First-principles data

compound & case & method & remark & Bader charge of the attacked Ti [e] & Bader charge of the leaving O [e] \\
\hline
TiO2 in the amorphous state & reaction Ti-O + HCl → Ti-Cl + H-O of one molecule with one Ti-O bond, one typical site with d(Ti–O) = 2.02 Å, CN(attacked Ti) = 6 O, CN(leaving O) = 3 Ti, ∠Ti–O–Ti = 101° and 138° to this bond, no molecule present yet & r2SCAN+rVV10 & a learned potential made the glass & 2.34 & -1.18 \\